Calculated properties

r2SCAN run on Ag substituting for Ni at the Σ5 (310)[001] symmetric tilt grain boundary in CsCl-type NiAl, 1.29 solute atoms per nm² (remark: not checked against measurements) finished: segregation energy from the same sort of site in bulk NiAl (negative if bound) (most stable site) = -0.82 eV